DFT results

Calculations on Ir on C's site in 4H-SiC (space group P63mc) (4H polytype, quasi-cubic (k) C site, charge -1, Ir relaxed off the site) with HSE06 (partly with r2SCAN force constants) + T-matrix (remark: not checked against measurements; the defect's scattering is probably a little low; a charged defect's resonance can depend on the cell's size; from a small supercell, whose images affect the defect strongly) yield a lowest resonant phonon-scattering frequency (sharp or broad, from the scattering phase shifts) of 3.5 THz.

With r2SCAN molecular dynamics, we obtain for the recoil ejection of MgF from the surface of initially clean MgO(100) in which O is replaced by 2 F, 11.4 per square nanometre (kick along the outward normal to the entire MgF group with the ligands it shares with neighbours, 4 Mg–F and 1 F–Mg surface bonds, Mg 0.45 Å beneath the top atom, cell area 1.41 nm², 0 K) (remark: not checked against measurements; the threshold for a recoil of one of its atoms alone could be quite different) a threshold recoil energy of 13.3 eV and a ratio of the threshold recoil energy to the frozen-atom removal energy of 1.24.

Calculations on a Si dangling bond (backed by two Ge and one Si) with added S (charge -1; 0.2 Å into the Si0.75Ge0.25 from the Si0.75Ge0.25/SiO2 interface at the channel's lower face; nearest its centre are S at 1.1 Å, Si at 1.1 Å and Si at 2.5 Å) in a stack of Si₀.₇₅Ge₀.₂₅(001) channel strained to Si with HfO₂/SiO₂ as gate dielectric with PBEsol on HSE06 geometries (remark: atoms' shifts narrowly missed their lab check; one small model of the interface; the alloy is an ordered stand-in) yield an initial-state Si 2p binding-energy shift caused by the defect (one atom 1.1 Å from the defect's centre) of 0.39 eV, an initial-state Si 2p binding-energy shift caused by the defect (one atom 2.5 Å from the defect's centre) of -0.37 eV, an initial-state Ge 2p binding-energy shift caused by the defect (one atom 2.6 Å from the defect's centre) of -0.02 eV, an initial-state Ge 2p binding-energy shift caused by the defect (one atom 2.7 Å from the defect's centre) of -0.01 eV, an initial-state O 1s binding-energy shift caused by the defect (one atom 3.1 Å from the defect's centre) of -0.01 eV and an initial-state Si 2p binding-energy shift caused by the defect (one atom 3.2 Å from the defect's centre) of 0.12 eV.

Calculations on an ordered monolayer of the carboxylic acid C11H5F17O2 (R-COOH → RCOO* + H*, R = 1H,1H,2H,2H-perfluorodecyl, H* on a surface anion) on bare monoclinic ZrO2(001) (1.86 molecules per nm², 1 per cell) with BEEF-vdW on rev-vdW-DF2 geometries (remark: not checked against measurements; the surface may rebuild to a lower form; includes a rearrangement of the surface) yield a reaction energy per molecule (from the uncoated surface and the gas, negative if favourable) of -2.74 eV.